The reaction O-SiH3* + iPrOH → O-SiH2(OiPr)* + H2 (co-reactant's ligand exchange; following O-H* + SiH3(NiPr2) → O-SiH3* + HNiPr2; the grafted Si is bonded to one O of the surface) on (101) surface of α-cristobalite SiO<sub>2</sub> with 4.9 Q³ silanols per nm² (simulation cell of area 1.63 nm²) was studied in r2SCAN+rVV10, where its ZPE(TS) − ZPE(adsorbed reactants) equals -0.13 eV, its zero-point energy correction to the transition-state energy relative to the separated reactants equals -0.07 eV, its ZPE contribution to the adsorption energy of the intact reactant equals 0.06 eV and its ZPE correction to the reaction energy from separated reactants to separated products equals -0.16 eV.
The etch step (*Ge)2(*GeCl)GeCl + Cl2(g) → (*Ge)(*GeCl)GeCl2 + *GeCl (Cl2 breaking the Ge-Ge back bond) on Ge(100)-(2×1), with one Cl on each dimer atom (1.28 nm² cell) was studied in r2SCAN+rVV10 (remark: its electronic state is in doubt), where its ZPVE correction to the activation barrier from the adsorbed state equals -0.02 eV and its zero-point energy correction to the transition-state energy, relative to the separated reactants equals -0.01 eV.